Computed values

Within r²SCAN+rVV10, orthorhombic TlH₂PO₄ (thallium dihydrogen phosphate) (space group Pca2₁, No. 29) is found to have a calculated band gap Eg of 4.04 eV.

Within DFT (r2SCAN), tetragonal rubidium scandium indium oxide (Rb₂ScInO₄) (space group I-4, No. 82) is found to have a calculated band gap Eg of 3.50 eV.